At the PBEsol level, Si: silicon with 1 B and 1 Si added, structure 964afa shows an energy from the start of 0.37 eV.

At the PBEsol level, HfO2: monoclinic HfO2 with 2 N added and 1 O removed, in charge state −2, structure 20f412 shows an energy from the start of 0.18 eV.